Calculated properties

[r2SCAN molecular dynamics] Si(110), with one H on each top Si atom, then modified (added H: 4.8 per nm²), recoil ejection of SiH3 from the surface, kick along the outward normal to the group SiH3 as a whole, which has 1 Si-Si bond to the surface and whose Si lies 0.97 Å below the highest atom, 1.25 nm² cell at 0 K, one trajectory after a recoil of 4.104 eV: SiH3 displacement along the outward normal at t = 11.73 fs = 0.57 Å, SiH3 displacement along the outward normal at t = 21.92 fs = 1.01 Å, SiH3 displacement along the outward normal at t = 37.24 fs = 1.55 Å, SiH3 displacement along the outward normal at t = 55.31 fs = 2.03 Å, SiH3 displacement along the outward normal at t = 79.51 fs = 2.50 Å